Computed values

diffusion of the Cu self-interstitial along the Σ5 (310)[001] symmetric tilt grain boundary in θ-CuAl2 | PBEsol (remark: not checked against measurements) | segregation energy referenced to the identical defect in bulk CuAl2 (negative values favor segregation): -1.01 eV